Computed values

optPBE-vdW predicts that CsNaOsO4 [I-4] has a volume per atom of 23.7 Å^3/atom.
DFT-HSE06 gives Na<sub>3</sub>ZnF<sub>6</sub> [C2/m, monoclinic] (remark: doubtful: this method may have relaxed the cell to another structure than the given one; without LO-TO splitting) an ω<sub>max</sub>(Γ) of 531 1/cm.
DFT-r2SCAN predicts that N2H8AtCl [F-43m] has a D<sub>calc</sub> of 3.181 g/cm³, an average nearest-neighbor distance ⟨d<sub>NN</sub>⟩ of 1.292 Å, a lattice constant a of 8.377 Å, a mean nearest-neighbour (NN) distance of astatine for a coordination number of 4 of 2.596 Å and a mean nearest-neighbour (NN) distance of chlorine for a coordination number of 4 of 2.596 Å.
MACE-MPA-0 (machine-learned potential) gives Na<sub>3</sub>AsS<sub>4</sub> [I-43m, cubic] a ΔH<sub>f</sub> of -0.78 eV atom⁻¹.
r2SCAN+D4 predicts that KNaCa<sub>2</sub>F<sub>2</sub>Br<sub>4</sub> [Amm2, orthorhombic] has a computed E<sub>g</sub>^dir of 5.223 eV.
MACE-MPA-0 (machine-learned potential) predicts that TlAsS2 [R3m] has a frequency of the lowest Γ-point optical mode (negative values denote imaginary frequencies) of -55.77 1/cm.
MACE-MPA-0 (machine-learned potential) predicts that ScNi<sub>4</sub>Pb [Cmmm, orthorhombic] (in the ScNi<sub>4</sub>Ga lattice) (remark: without LO-TO splitting) has an ω<sub>max</sub>(Γ) of 421 1/cm.
BLYP gives Mg<sub>5</sub>ZnO<sub>6</sub> [P-6m2, hexagonal] a computed energy band gap of 2.93 eV.